Simulation summary

r2SCAN run on Rb2TiBr4Cl2 [I4/mmm] finished: formation energy per atom = -1.9 eV atom⁻¹
r2SCAN run on Fe3Pt2Pd [P2/m] (remark: doubtful: it includes the strain energy of another functional's geometry) finished: formation energy per atom = -0.3 eV atom⁻¹